Calculated properties

rhombohedral S9TeVW4 in R3m; PET-OMat-S (machine-learned potential) (remark: doubtful: it includes the strain energy of another functional's geometry); formation energy from the elements -0.72 eV/atom
Hf3Sb2 in R-3m; r2SCAN meta-GGA; formation energy from the elements -0.39 eV/atom
orthorhombic Cd4PbS3Se2 in Imm2; r2SCAN meta-GGA; formation energy from the elements -0.71 eV/atom
monoclinic ordered Hf0.75Zr0.25S1.5Se0.5 in C2/m; vdW-DF (remark: doubtful: it includes the strain energy of another functional's geometry); formation energy from the elements -1.72 eV/atom
tetragonal HfMoN2 in P4/mmm; MACE-MPA-0 (machine-learned potential); formation energy from the elements -1.03 eV/atom
monoclinic In2O4SiZn in C2/m; MACE-MPA-0 (machine-learned potential); formation energy from the elements -1.63 eV/atom
triclinic ordered MoSe1.5Te0.5 in P-1, P-1 order with 46% unlike pairs; MACE-MPA-0 (machine-learned potential) (remark: doubtful: it includes the strain energy of another functional's geometry); formation energy from the elements -0.49 eV/atom
rhombohedral CoO6Pb2Pt in R-3; r2SCAN meta-GGA; formation energy from the elements -0.98 eV/atom
monoclinic Ag3Au4Zr2 in C2/m; DFT (PBEsol); formation energy from the elements -0.35 eV/atom
antiperovskite Mn4N; r2SCAN meta-GGA; formation energy from the elements -0.20 eV/atom [measured: formation enthalpy -131 kJ/mol (ε, solution calorimetry)]
tetragonal ordered Mo0.5W0.5Si2 in P4/nmm; r2SCAN meta-GGA; formation energy from the elements -0.39 eV/atom
orthorhombic La2Pd in Pnma; BLYP (remark: doubtful: it includes the strain energy of another functional's geometry); formation energy from the elements -0.58 eV/atom